First-principles data

r2SCAN+SOC gives a ZnAg₂Ca₃(110) slab [P4/mmm] (thickness t = 7.7 Å) a workfunction of 2.97 eV.
PBEsol gives an Al₂Nb₃ZrC₂(112̄0) slab [P3m1] (thickness t = 4.7 Å) a workfunction of 3.68 eV.
PBEsol gives the (100) surface of PtNi2Cu5 [I4/mmm] (9.0 Å film) a workfunction of 5.04 eV.
r²SCAN predicts that a (110)-oriented film of Pd₂Pt₃ (~8 Å thick ({100} of the parent cubic lattice), outermost Pd replaced by Cu) has a workfunction of 5.30 eV.
HISS gives a SnCu₈(001) slab [I4/mmm] (thickness t = 3.7 Å) (remark: doubtful) a workfunction of 4.38 eV.
PBEsol gives a TaMgN₂(101) slab [I4₁/amd] (thickness t = 11.5 Å) a workfunction of 2.95 eV.
PBEsol gives an Y₃La₂(101̄1) slab [R3̄m] (thickness t = 9.3 Å) a workfunction of 3.11 eV.
LDA predicts that the (110) surface of La6CN2 [P-1] (12.4 Å film) (remark: doubtful: the cells may differ in a second way, such as a distortion that only some of them made, so their differences needn't come from the stated change) has a workfunction of 2.67 eV.
PBEsol gives an Ag₄HfSc(101) slab [P4/mmm] (thickness t = 13.0 Å) a workfunction of 4.47 eV.
r²SCAN predicts that an Au₃Ba₂(101̄1) slab [R3̄m] (thickness t = 12.2 Å) has a workfunction of 1.89 eV.
PBEsol predicts that an Y₂La₃Mg(110) slab [P4/mmm] (thickness t = 10.3 Å) has a workfunction of 2.98 eV.
HSE06+D3(BJ) predicts that a 2D sheet of TaHfSe₂Te₂ [Cm] (number of layers: 3) (remark: doubtful) has a workfunction of 4.51 eV.